{"formula": "rhombohedral CsOsO₃F₃", "sg": "R3, No. 146", "xc": "r2SCAN+rVV10", "computed minimum vertical gap between the valence and conduction bands [eV]": 3.12}
{"formula": "triclinic CsBi₂CdO₆", "sg": "P1̄, No. 2", "xc": "HSE06", "computed minimum vertical gap between the valence and conduction bands [eV]": 1.99}
{"formula": "cubic Cs₂NaTlF₆", "sg": "Fm3̄m, No. 225", "xc": "HSE06", "computed minimum vertical gap between the valence and conduction bands [eV]": 5.70, "volumetric mass density [g/cm³]": 5.39, "ΔE vs. competing phases [meV per atom]": -34}
{"formula": "Lu3O3(BO3)", "sg": "C2/m", "xc": "HSE06", "computed minimum vertical gap between the valence and conduction bands [eV]": 6.10}
{"formula": "triclinic Li₅Mn₃O₈", "sg": "P1, No. 1", "xc": "r2SCAN", "computed minimum vertical gap between the valence and conduction bands [eV]": 0.88}
{"formula": "trigonal LaYCu₂Te₄", "sg": "P3̄m1, No. 164", "xc": "HSEsol", "computed minimum vertical gap between the valence and conduction bands [eV]": 1.19, "volumetric mass density [g/cm³]": 6.31}
{"formula": "Y(OH)2I", "sg": "P21/m", "xc": "r2SCAN+rVV10", "computed minimum vertical gap between the valence and conduction bands [eV]": 2.95}
{"formula": "orthorhombic RbSiON", "sg": "Iba2, No. 45", "xc": "HSE06", "computed minimum vertical gap between the valence and conduction bands [eV]": 5.04}
{"formula": "orthorhombic CsAuSe", "sg": "Cmcm, No. 63", "xc": "HSE06", "computed minimum vertical gap between the valence and conduction bands [eV]": 2.78, "volumetric mass density [g/cm³]": 5.89, "ΔE vs. competing phases [meV per atom]": -21}
{"formula": "CsRbCr2Cl6", "sg": "Cc", "xc": "r2SCAN+rVV10", "computed minimum vertical gap between the valence and conduction bands [eV]": 1.13}
{"formula": "trigonal Li₂SiF₆", "sg": "P3̄1m, No. 162", "xc": "HSE06", "computed minimum vertical gap between the valence and conduction bands [eV]": 11.26}
{"formula": "CsTa3O6(SeO3)2", "sg": "P-3m1", "xc": "PBE", "computed minimum vertical gap between the valence and conduction bands [eV]": 2.63}
{"formula": "monoclinic Bi₂CoMnO₆", "sg": "P2₁/c, No. 14", "xc": "r2SCAN", "computed minimum vertical gap between the valence and conduction bands [eV]": 1.08}
{"formula": "triclinic MgNi(OH)₆", "sg": "P1, No. 1", "xc": "r2SCAN+U+rVV10", "computed minimum vertical gap between the valence and conduction bands [eV]": 2.30}
{"formula": "rhombohedral CrMoF₆", "sg": "R3̄, No. 148", "xc": "r2SCAN", "computed minimum vertical gap between the valence and conduction bands [eV]": 2.39}
{"formula": "Ga2TeS2", "sg": "I41md", "xc": "HSEsol", "computed minimum vertical gap between the valence and conduction bands [eV]": 3.11, "bandgap calculated with spin–orbit coupling (SOC) [eV]": 2.86, "volumetric mass density [g/cm³]": 4.36, "ΔE vs. competing phases [meV per atom]": -20}